DFT results

rhombohedral NbTaNa$_{2}$O$_{6}$ in R3, #146 (biaxial ε$_{∥}$ = -3%, (0001) plane) was studied in GGA-PBE, where its out-of-plane strain normal to (0001) equals 2.307 %.
cubic AlFeCo$_{2}$ in Fm-3m, #225 was studied in GGA-PBE (remark: doubtful), where its density of electronic states g(E) within roughly 0.2 eV on either side of the Fermi level equals 0.254 states/eV per atom and its electron spin polarization in an energy window around E$_{F}$ equals 68.72 %.